DFT results

At the TPSS level, the RbO (100) surface (space group Immm, #71) (10.4 Å film) (remark: doubtful: it includes the strain energy of another functional's geometry) shows a surface energy γ of 0.37 J/m². According to GLLB-SC, MgZnF4 (space group Cmmm, #65) (remark: doubtful) has a m_h* (harmonic average over directions) of 1.539 m₀. At the DFT (LDA) level, MoSeTe (space group P21/m) shows an electronic DOS in a window of about ±0.4 eV centered on the Fermi energy of 0.364 states/eV per atom. At the DFT-PBE level, K8Se3S (space group Pm-3m, #221) shows an ε(0) of 6.4. At the DFT-PBE level, HgMgZn2S2Se2 (space group P1, #1) shows a theoretical density of 4.957 g/cm^3, an average nearest-neighbor distance of 2.436 Å, a unit-cell parameter a of 7.079 Å, a b-axis lattice constant of 8.183 Å, a unit-cell edge length c of 8.185 Å and a mean bond length at the Zn site for 4-fold coordination of 2.439 Å. According to DFT (LDA), Rh has an electronic DOS in a window of about ±0.4 eV centered on the Fermi energy of 1.339 states/eV per atom. According to DFT-PBEsol, the (110) surface of chalcopyrite CuInSe2 (space group I-42d) (4.1 Å film) has an average nearest-neighbor distance of 2.425 Å, a separation of the film's two opposite outermost atomic planes of 2.712 Å and a separation of the closest pair of atoms of 2.323 Å. At the DFT-PBEsol level, MgZn3Ge4O12 (space group C2, #5) shows a ΔE_mix vs. C2/c MgGeO3 and C2/c ZnGeO3 of -1.383 meV/atom.